When CaTiO₃ in its perovskite form ((111) film at -2% biaxial strain, space group P21/c) is calculated with r2SCAN+rVV10 (remark: not checked against measurements), the average Ca–ligand bond length is 2.432 Å, the smallest nearest-neighbor distance around Ca is 2.298 Å, the ECoN(Ca) is 7.6, the max. Ca displacement from ideal site is 0.26 Å, the average Ti–ligand bond length is 1.941 Å and the smallest nearest-neighbor distance around Ti is 1.927 Å.
We ran r2SCAN+rVV10 on perovskite CaTiO₃ with 4 Ca replaced by Y and 4 Ti by Al in a supercell of 8 formula units (one quasi-random cell, stress-free, space group P1) (remark: not checked against measurements) and found that its average Ca–ligand bond length is 2.449 Å, its smallest nearest-neighbor distance around Ca is 2.296 Å, its ECoN(Ca) is 7.6, its max. Ca displacement from ideal site is 0.27 Å, its average Y–ligand bond length is 2.381 Å and its smallest nearest-neighbor distance around Y is 2.269 Å.
We ran r2SCAN+rVV10 on perovskite CaTiO3 with 1 Sc for Ti and 1 F for O in 8 formula units (lowest arrangement found, stress-free, space group P1) (remark: not checked against measurements) and found that its average Ca–ligand bond length is 2.453 Å, its smallest nearest-neighbor distance around Ca is 2.282 Å, its ECoN(Ca) is 7.4, its max. Ca displacement from ideal site is 0.34 Å, its average Ti–ligand bond length is 1.951 Å and its smallest nearest-neighbor distance around Ti is 1.800 Å.
We ran r2SCAN+rVV10 on CaHfO₃ crystallizing in the ilmenite structure type (stress-free, space group R-3) (remark: not checked against measurements; the ilmenite-type cell's phonons weren't tested) and found that its average Ca–ligand bond length is 2.354 Å, its ECoN(Ca) is 5.9, its average Hf–ligand bond length is 2.087 Å and its ECoN(Hf) is 5.8.
When a perovskite CaTiO₃ supercell of 8 formula units with 2 Ti replaced by Al and 1 O removed (lowest arrangement found, stress-free, space group P1) is calculated with r2SCAN+rVV10 (remark: not checked against measurements), the average Ca–ligand bond length is 2.477 Å, the smallest nearest-neighbor distance around Ca is 2.281 Å, the ECoN(Ca) is 7.7, the max. Ca displacement from ideal site is 0.22 Å, the average Ti–ligand bond length is 1.948 Å and the smallest nearest-neighbor distance around Ti is 1.910 Å.
When perovskite CaTiO3 with 3 Zr for Ti in 8 formula units (one quasi-random cell, stress-free, space group P1) is calculated with r2SCAN+rVV10 (remark: not checked against measurements), the average Ca–ligand bond length is 2.451 Å, the smallest nearest-neighbor distance around Ca is 2.297 Å, the ECoN(Ca) is 7.1, the max. Ca displacement from ideal site is 0.36 Å, the average Zr–ligand bond length is 2.075 Å and the smallest nearest-neighbor distance around Zr is 2.049 Å.
We ran r2SCAN+rVV10 on defect-pyrochlore CaZrO3 (stress-free, space group Fd-3m) (remark: not checked against measurements; the defect-pyrochlore cell is probably only metastable; the defect-pyrochlore cell's phonons weren't tested) and found that its average Ca–ligand bond length is 2.465 Å, its ECoN(Ca) is 6, its average Zr–ligand bond length is 2.095 Å and its ECoN(Zr) is 6.
When perovskite CaTiO₃:Sc,Ta (1 Sc_Ti + 1 Ta_Ti per 8 f.u.) (lowest arrangement found, stress-free, space group P1) is calculated with r2SCAN+rVV10 (remark: not checked against measurements), the average Ca–ligand bond length is 2.456 Å, the smallest nearest-neighbor distance around Ca is 2.260 Å, the ECoN(Ca) is 7.4, the max. Ca displacement from ideal site is 0.33 Å, the average Ti–ligand bond length is 1.955 Å and the smallest nearest-neighbor distance around Ti is 1.875 Å.